Crystal, Space group, System, Theory, Principal ¹³C hyperfine value (smallest in size) [MHz], Principal ¹³C hyperfine value (middle in size) [MHz], Principal ¹³C hyperfine value (largest in size) [MHz], Core-polarization part of the isotropic ¹³C hyperfine coupling [MHz]
C, Fd-3m, "Nb on C's site, charge 0, spin 1/2, about D2d symmetry, nucleus: C with 3 C at 1.49 to 1.50 Å and 1 Nb at 1.89 Å, 1.89 Å from the atom with the most spin, mean of 4 alike", hybrid DFT (HSE06), -11.8, -12.0, -13.9, 2.55